Computed values

Formula	Symmetry	Functional	Remark	Energy of mixing from Sr2RuCuZn6 and Ca2RuCuZn6 in the C2/m structure [meV/atom]
SrCaRuCuZn6	Cm, #8	r2SCAN	doubtful: the cell and its end members may not have kept one structure	1.763